Computed values

Within r2SCAN+rVV10, Ba4Te3Se (Pmmm) (at 300 K) is found to have an a-axis lattice thermal conductivity of a single 100 nm grain of 3.0 W/(m K), a b-axis lattice thermal conductivity of a single 100 nm grain of 3.3 W/(m K) and a κ_L ∥ c (within one 100 nm grain) of 2.9 W/(m K).
Within r2SCAN+rVV10, GeHfTe (P4/nmm) is found to have an average Hf vibrational frequency ω_av of 121 cm^-1, an average Ge vibrational frequency ω_av of 164 cm^-1 and an average Te vibrational frequency ω_av of 135 cm^-1.
Holes in H₆MgSr₂ (P-3m1) was studied in HSE06 with spin–orbit coupling, where its (PF/τ)_max (300 K) equals 21 ×10¹⁰ W/(m K² s), its (PF/τ)_max (600 K) equals 40 ×10¹⁰ W/(m K² s) and its (PF/τ)_max (900 K) equals 58 ×10¹⁰ W/(m K² s).
Within DFT (r2SCAN), rock-salt NbC (Fm-3m) is found to have a plasma frequency of 7.7 eV, a v_F,rms of 0.85 ×10⁶ m/s, a logarithmic average phonon frequency ω_log of 25 meV, a root-mean-square phonon energy ħω_2 weighted by electron–phonon coupling of 37 meV, a product λ⟨ω²⟩ of electron-phonon coupling strength and mean-square phonon energy of 1400 meV² and a phonon energy at which the cumulative electron-phonon coupling λ(ω) reaches half its total of 20 meV.
Holes in half-Heusler PdSnZr was studied in r2SCAN with spin–orbit coupling (remark: The undoped crystal's own electrons and holes change the coefficient by 10 μV/K or more up to 10¹⁹ per cm³ at 600 K and up to 10²⁰ at 900 K, and the second set's often at heavier doping and lower temperature too. Those values, of which some even have their sign reversed, hang on the gap, and on giving electrons and holes the same relaxation time. HSE06 gives these bands a gap of 0.63 eV), where its (PF/τ)_max (300 K) equals 12 ×10¹⁰ W/(m K² s), its (PF/τ)_max (600 K) equals 37 ×10¹⁰ W/(m K² s) and its (PF/τ)_max (900 K) equals 65 ×10¹⁰ W/(m K² s).
Within HSE06 with spin–orbit coupling, holes in C₅H₅Cs (Pnma) (remark: The holes are so heavy that they may hop rather than move in bands, which the calculation assumes) is found to have a thermopower S with 1e+18 carriers/cm³ at 600 K of 846 uV/K, a thermopower S with 1e+19 carriers/cm³ at 600 K of 647 uV/K, a thermopower S with 1e+20 carriers/cm³ at 600 K of 449 uV/K and a thermopower S with 1e+21 carriers/cm³ at 600 K of 249 uV/K.
BeCN₂ (I-4m2) was studied in DFT (r2SCAN), where its maximum TSM electromechanical coupling k² equals 1.1 %, its thin-film piezo coefficient e31f (max.) equals 0.45 C/m² and its max. energy harvesting FoM equals 2.2 GPa.
Holes in tetradymite-type Sb₂SeTe₂ was studied in HSE06 with spin–orbit coupling, where its thermopower S with 1e+18 carriers/cm³ at 600 K equals 84 uV/K, its thermopower S with 1e+19 carriers/cm³ at 600 K equals 218 uV/K and its thermopower S with 1e+20 carriers/cm³ at 600 K equals 178 uV/K.
Holes in Rb₂S₂ (P-62m) was studied in r2SCAN with spin–orbit coupling, where its thermopower S with 1e+18 carriers/cm³ at 600 K equals 822 uV/K, its thermopower S with 1e+19 carriers/cm³ at 600 K equals 624 uV/K, its thermopower S with 1e+20 carriers/cm³ at 600 K equals 426 uV/K and its thermopower S with 1e+21 carriers/cm³ at 600 K equals 231 uV/K.
Within DFT (r2SCAN), S₄SiY₅ (I4/m) is found to have a resistivity ρ at 300 K of 20.0 micro-ohm cm.
Within DFT (r2SCAN), AlCo₂Si₂ (P-3m1) is found to have a resistivity temperature coefficient α at 300 K of 0.42 % per K, a ρ(77 K) of 0.58 micro-ohm cm, an electrical resistivity ρ at 300 K of a 8 nm wire oriented along the most favourable of the three axes of 22 micro-ohm cm, a current-weighted electron mean free path at 300 K of 18 nm, a Drude relaxation time at 300 K of 28 fs and an electronic part of the thermal conductivity at 300 K derived from the electrical resistivity via the W–F law of 87 W/(m K).
Cu₂SeSiTe₂ (Cmc2₁) was studied in DFT (r2SCAN), where its switching energy barrier ΔE (upper limit) equals 197 meV/atom, its polar double-well depth (upper bound) equals 197 meV/atom, its upper limit of the intrinsic coercive field equals 35.1 MV/cm and its energy difference ΔE (non-polar reference minus polar structure) equals 197 meV/atom.
Conduction electrons in Ruddlesden–Popper Cl₂Cs₂I₂Sn was studied in HSE06 with spin–orbit coupling, where its thermopower S with 1e+18 carriers/cm³ at 600 K equals -503 uV/K, its thermopower S with 1e+19 carriers/cm³ at 600 K equals -306 uV/K, its thermopower S with 1e+20 carriers/cm³ at 600 K equals -125 uV/K and its thermopower S with 1e+21 carriers/cm³ at 600 K equals -55 uV/K.
Electrons in Sn2O(CN2) (Pccn) was studied in r2SCAN with spin–orbit coupling, where its peak τ-scaled power factor σS²/τ at 300 K under the constraint abs(S) ≥ 100 μV K⁻¹ equals 6.0 ×10¹⁰ W/(m K² s).
Holes in BeP2 (C2/c) was studied in r2SCAN with spin–orbit coupling (remark: The undoped crystal's own electrons and holes change the coefficient by 10 μV/K or more up to 10¹⁸ per cm³ at 900 K, and the second set's often at heavier doping and lower temperature too. Those values hang on the gap, and on giving electrons and holes the same relaxation time. r2SCAN usually makes a gap too narrow. HSE06 gives these bands a gap of 1.53 eV), where its thermopower S with 1e+18 carriers/cm³ at 300 K equals 476 uV/K, its thermopower S with 1e+19 carriers/cm³ at 300 K equals 283 uV/K, its thermopower S with 1e+20 carriers/cm³ at 300 K equals 122 uV/K and its thermopower S with 1e+21 carriers/cm³ at 300 K equals 43 uV/K.
Within DFT (r2SCAN), Cd₅OS₄ (I-4m2) is found to have a formation energy per atom of -0.85 eV per atom.
Within r2SCAN and HSE06, Ba2TaO5 (Pnma) is found to have a strongest infrared line wavenumber of 650 cm^-1, an intensity of the strongest IR band of 899 km/mol, a total infrared intensity of 5475 km/mol and an ω_LO,max of 807 cm^-1.
Ga₂PSb (P-4m2) was studied in hybrid DFT (HSE06), where its electronic part of the relative permittivity (ε_el) equals 11.3, its refractive index n equals 3.36, its optical anisotropy Δn equals 0.040, its sub-bandgap reflectance equals 0.294 and its electronic polarisability equals 17.8 Å³ per formula unit.
Ti2TeSe6 (C2/m) was studied in HSE06 with spin–orbit coupling, where its intrinsic thermopower along the most conductive direction at 300 K equals -230 uV/K, its intrinsic thermopower along the most conductive direction at 600 K equals -103 uV/K, its intrinsic thermopower along the most conductive direction at 900 K equals -39 uV/K, its intrinsic S at T = 300 K along the principal axis with the second-largest σ equals 427 uV/K, its intrinsic S at T = 600 K along the principal axis with the second-largest σ equals 210 uV/K and its intrinsic S at T = 900 K along the principal axis with the second-largest σ equals 128 uV/K.
TaNiS5 (Cmcm) (at 300 K) was studied in r2SCAN+rVV10, where its cubic anharmonic force as a percentage of the harmonic force at classical thermal displacements equals 18, its percent 4-phonon contribution to τ⁻¹ of heat-carrying phonons equals 6 and its percentage contribution of tunneling to thermal conductivity equals 2.
Within DFT (r2SCAN), BaP₃ (C2/m) (at 300 K) is found to have an a-axis lattice thermal conductivity of a single 100 nm grain of 2.9 W/(m K), a b-axis lattice thermal conductivity of a single 100 nm grain of 1.9 W/(m K) and a κ_L ∥ c (within one 100 nm grain) of 1.5 W/(m K).
AlCrO₄Zn (Imma) was studied in r2SCAN+U, where its V/N equals 9.9 Å3/atom.
IrSSb (Pca2₁) (at 600 K) was studied in DFT (r2SCAN), where its cubic anharmonic force as a percentage of the harmonic force at classical thermal displacements equals 16, its percent 4-phonon contribution to τ⁻¹ of heat-carrying phonons equals 6 and its percentage contribution of tunneling to thermal conductivity equals 1.
cotunnite-type CaH₂ (at 600 K) was studied in DFT (r2SCAN), where its cubic anharmonic force as a percentage of the harmonic force at classical thermal displacements equals 27, its percent 4-phonon contribution to τ⁻¹ of heat-carrying phonons equals 19 and its percentage contribution of tunneling to thermal conductivity equals 12.